First-principles data

Calculations on the gas-phase dissociation MnCp(CO)2(CNMe) → MnCp(CO)(CNMe) + CO (CNMe: methyl isocyanide) with B2GP-PLYP-D3(BJ)//ωB97X-D3(BJ) (remark: not checked against measurements; the double hybrid and the other functionals disagree; a ground state's spin is unsure; spin-contaminated) yield a bond dissociation energy at 0 K of 3.59 eV. Calculations on the gas-phase dissociation Te(NEt2)(OH) → Te(OH) + NEt2 with r2SCAN-D4//ωB97X-D3(BJ) (remark: not checked against measurements) yield a bond dissociation energy at 0 K of 1.76 eV. Calculations on dissociation of the allyl ligand from Ir(allyl)(CO)2 in the gas phase, yielding Ir(CO)2 + allyl with CCSD(T)//ωB97X-D3(BJ) (remark: not checked against measurements) yield a bond dissociation energy at 0 K of 3.53 eV. With PBE0-D3(BJ)//ωB97X-D3(BJ), we obtain for the gas-phase dissociation Hf(SiCl3)(NMe2)3 → Hf(SiCl3)(NMe2)2 + NMe2 (remark: not checked against measurements) a bond dissociation energy at 0 K of 4.34 eV.